First-principles data

Formula & Symmetry & Theory & Result \\
\hline
Mn2Pd4InSb & P4/mmm & r2SCAN & ratio of the second-greatest to the greatest of the three principal plasma energies 1; share of sunlight that a flat surface absorbs 39 %; transmittance of daylight through a film 10 nm thick 44 %; plasmonic quality −ε1/ε2 at 633 nm 0.37; reflectance at 633 nm 50 %; contrast of the reflectance between polarisations at 633 nm 4 points \\
AlRbSi$_{3}$O$_{8}$(100) surface & P$\bar{1}$ & r2SCAN & surface energy 1.1 J/m² \\